r²SCAN+D3(BJ)-ATM predicts that MoRhZr6(100) surface (I4/mmm, #139) (4.6 Å thick layer) has a γ_surf of 1.77 J/m^2. MACE-MPA-0 (machine-learned potential) predicts that Mg4Sr5Zn (P4/mmm, #123) has a shear modulus (VRH average) of 14.73 GPa, a VRH-averaged elastic modulus E of 36.00 GPa, a c11 of 34.08 GPa, a c12 of 12.89 GPa, a c13 of 16.73 GPa and a c33 of 33.36 GPa.